First-principles data

According to r²SCAN+rVV10, monoclinic C10H18CdN4O8 (C2/m) has an electron effective mass along c of 2.3 m_e, a conduction-band effective mass along b of 6.8 m_e and a me* (⊥ bc) of 27 m_e.